| Formula | Symmetry | System | Functional | Remark | Result |
|---|---|---|---|---|---|
| In3AlN4 | No. 12 | - | HSE06 | - | calculated band-gap energy 1.71 eV |
| MgBe2P2 | No. 164 | -1.6% uniaxial strain along [11-20] | LDA | without LO-TO splitting | highest Γ-point phonon frequency 547 1/cm |